DFT results

compound  system  theory  remark  infrared band strength per cell, summed over the two in-plane axes [km/mol]
α-cristobalite SiO₂(101) with a single-silanol density of 4.9 nm⁻²  band of the bend of CH bonded to two C and Hf (mixed with the C-C stretch of CH bonded to two C and Hf; the 4th highest in wavenumber of 6 such; 2 modes per cell) at the reacting site before the step O-Hf(C5H5)(NMe2)(OH)* + H2O → O-Hf(C5H5)(OH)2* + HNMe2 (earlier: HfCp(NMe2)3 binds at O-H and loses NMe2 as HNMe2, then H2O replaces the grafted group's NMe2 with OH, releasing HNMe2), simulation cell of 1.6 nm²  GGA-PBEsol  not checked against measurements; rough, from few k-points  21
amorphous Si3N4 with 4.3 NH2 and 4.3 NH per nm²  band of the N-H stretch of NH bonded to two Si (one mode per cell) at the reacting site before the step N-H* + Hf(NMe2)4 → N-Hf(NMe2)3* + HNMe2, 1.2 nm² cell  GGA-PBEsol  not checked against measurements; one small patch, and a learned potential made the glass; rough, from few k-points  5.8